Calculated properties

We ran r2SCAN meta-GGA on BaNi<sub>2</sub>Si (Pmmn) and found that its critical temperature for superconductivity with Coulomb parameter μ* = 0.10 is 0.00 K and its critical temperature for superconductivity with Coulomb parameter μ* = 0.16 is 0.00 K.
When Ba<sub>4</sub>PdTi<sub>2</sub>O<sub>10</sub> (Cmce) is calculated with r2SCAN meta-GGA, the mean on-site force constant Φ<sub>ii</sub> of Ba is 96 N/m, the mean on-site force constant Φ<sub>ii</sub> of Pd is 608 N/m, the mean on-site force constant Φ<sub>ii</sub> of Ti is 381 N/m and the mean on-site force constant Φ<sub>ii</sub> of O is 169 N/m.
We ran r2SCAN+rVV10 on SrCr<sub>4</sub>Se<sub>8</sub> (R-3m) (at 300 K) (remark: metallic, and in good metals electrons carry most of the heat; the lattice part leaves out scattering by electrons, so may be too high) and found that its lattice thermal conductivity κ<sub>L</sub> in the a direction is 3.4 W m-1 K-1, its b-axis lattice thermal conductivity is 3.4 W m-1 K-1 and its κ<sub>ph</sub> ∥ c is 1.0 W m-1 K-1.
We ran r2SCAN+rVV10 on Ba<sub>4</sub>In<sub>2</sub>Se<sub>2</sub>S<sub>5</sub> (P4/mbm) and found that its frequency of the highest phonon mode is 367 cm^-1, its frequency of the highest longitudinal optical (LO) mode at the Γ point is 367 cm^-1, its average phonon frequency is 145 cm^-1, its Debye temperature from the mean lattice vibrational frequency is 278 K, its maximum phonon gap is 89 cm^-1 and its zero-point vibrational energy (ZPVE) is 27.0 meV/atom.
We ran PBEsol+U on FeN (F-43m) (remark: without LO-TO splitting) and found that its highest-frequency Γ mode without LO–TO splitting is 522 cm^-1.
When Mg<sub>14</sub>NiMnO<sub>16</sub> (Pmmm) is calculated with r2SCAN+U, the Mg RMS displacement per axis at 0 K is 0.047 Å, the Ni RMS displacement per axis at 0 K is 0.037 Å, the Mn RMS displacement per axis at 0 K is 0.039 Å and the O RMS displacement per axis at 0 K is 0.051 Å.
When Sr<sub>2</sub>Ti<sub>2</sub>As<sub>2</sub>OF<sub>2</sub> (I4/mmm) is calculated with r2SCAN meta-GGA, the thermal pressure slope ∂P<sub>th</sub>/∂T along a at 300 K is 2.9 MPa/K, the thermal pressure coefficient along the b axis at 300 K is 2.9 MPa/K and the c-axis thermal pressure coefficient at 300 K is 2.1 MPa/K.
When BiGaTe (Pm) is calculated with r2SCAN and r2SCAN+rVV10, the refractive index n for polarisation along θ = 75° from z, φ = 0° from x is 2.960, the refractive index n for polarisation along θ = 15° from z, φ = 180° from x is 3.054 and the refractive index n<sub>b</sub> (E ∥ b) is 3.464.
We ran HSE06+SOC on free holes in Sc<sub>3</sub>VO<sub>7</sub> (C222<sub>1</sub>) and found that its Seebeck coefficient S at T = 600 K and doping concentration 1e+18 cm⁻³ is 699 μV K⁻¹, its Seebeck coefficient S at T = 600 K and doping concentration 1e+19 cm⁻³ is 501 μV K⁻¹, its Seebeck coefficient S at T = 600 K and doping concentration 1e+20 cm⁻³ is 310 μV K⁻¹ and its Seebeck coefficient S at T = 600 K and doping concentration 1e+21 cm⁻³ is 153 μV K⁻¹.
We ran PBEsol+SOC on NaPt<sub>3</sub>B (P6/mmm) and found that its Drude plasma frequency is 5.1 eV, its v<sub>F</sub>,rms is 0.70 ×10⁶ m/s, its logarithmic average phonon frequency ω<sub>log</sub> is 13 meV, its λ-weighted rms phonon frequency √⟨ω²⟩ is 26 meV, its λ⟨(ħω)²⟩ is 140 meV² and its λ-weighted median phonon energy is 11 meV.
When Ca<sub>3</sub>(SeO<sub>4</sub>)(TeO<sub>3</sub>)<sub>2</sub> (P2<sub>1</sub>) is calculated with r2SCAN meta-GGA (remark: signs depend on the cell's orientation), the e14 coefficient is 0.12 C/m², the e16 coefficient is 0.19 C/m², the e21 coefficient is 0.21 C/m², the e22 coefficient is 0.01 C/m², the e23 coefficient is 0.09 C/m² and the e25 coefficient is 0.01 C/m².
When 6H-perovskite Ba<sub>3</sub>ZnRu<sub>2</sub>O<sub>9</sub> (at 300 K) is calculated with r2SCAN meta-GGA, the force from third-order IFCs as % of that from second-order IFCs at classical thermal displacements is 17, the percentage share of four-phonon interactions in the scattering of heat-conducting phonons is 9 and the tunnelling contribution as a percentage of thermal conductivity is 13.
We ran r2SCAN+rVV10 and r2SCAN on Sr<sub>2</sub>Ca<sub>2</sub>SbAsO (I4mm) and found that its elastic tensor component C<sub>11</sub> is 113 GPa, its elastic tensor component C<sub>12</sub> is 32.5 GPa, its elastic tensor component C<sub>13</sub> is 25.6 GPa, its elastic tensor component C<sub>33</sub> is 93.5 GPa, its elastic tensor component C<sub>44</sub> is 33.4 GPa and its elastic tensor component C<sub>66</sub> is 52.4 GPa.
We ran r2SCAN meta-GGA on CaBe<sub>2</sub>As<sub>2</sub> (P-3m1) and found that its frequency of the strongest IR mode is 413 cm^-1, its intensity of the strongest infrared line is 1309 km/mol, its total infrared intensity is 2464 km/mol and its frequency of the highest polar LO mode is 501 cm^-1.
When normal spinel magnesium indium sulfide is calculated with r2SCAN meta-GGA (remark: without LO-TO splitting), the highest-frequency Γ mode without LO–TO splitting is 354 cm^-1.
When CsPdTe (C2/m) (at 300 K) is calculated with r2SCAN+rVV10 (remark: metallic, and in good metals electrons carry most of the heat; the lattice part leaves out scattering by electrons, so may be too high), the lattice thermal conductivity along the a axis within a single 100 nm grain is 0.39 W m-1 K-1, the lattice thermal conductivity along the b axis within a single 100 nm grain is 1.3 W m-1 K-1 and the phonon thermal conductivity in the c direction inside one 100 nm grain is 0.36 W m-1 K-1.